A Se-for-O substitution in tetragonal hafnium oxide was studied in DD-RSH-CAM (remark: this charge state isn't settled), where its closest selenium–hafnium distance, charge state -2 equals 2.51 Å, its off-center displacement of Se (charge state -2) equals 0.35 Å, its closest selenium–hafnium distance, charge state -3 equals 2.53 Å and its off-center displacement of Se (charge state -3) equals 0.35 Å.